Computed values

cubic cadmium telluride, interstitial silicon (Si_i) | r2SCAN+rVV10 | distance from the Si atom to its nearest neighbour, Cd (charge 0) 2.45 Å